{"compound": "LiBa₂Cu₃Sb₄ (lithium barium copper antimonide)", "space_group": "P-4m2", "method": "DFT-r2SCAN", "average volume per atom [A^3/atom]": 24.2}